| formula | space group | functional | bulk modulus B0 [GPa] |
|---|---|---|---|
| GdCu2O4 | I41/a | r2SCAN | 172 |
| Nb4ZnC2As | P-6m2 | r2SCAN | 181 |
| Ba4Mn3O7(BO3) | Amm2 | r²SCAN+U | 118 |
| MnCrNbO6 | P42nm | r²SCAN+U | 231 |
| BaS2 | C2/c | r²SCAN+rVV10 | 40 |
| MgPt2Zn | I4/mmm | r2SCAN | 165 |
| LaPdTl | P-62m | r2SCAN | 79 |
| Sc5HfIn6 | Immm | r2SCAN | 77 |